Simulation summary

GFN1-xTB (tight binding) predicts that R8 Si (space group R-3) (remark: without LO-TO splitting) has a top optical phonon of 411 cm⁻¹. As measured, Si (diamond, Fd-3m) has a highest zone-centre phonon of 520.2 cm⁻¹ (single crystal, 298 K, Raman scattering).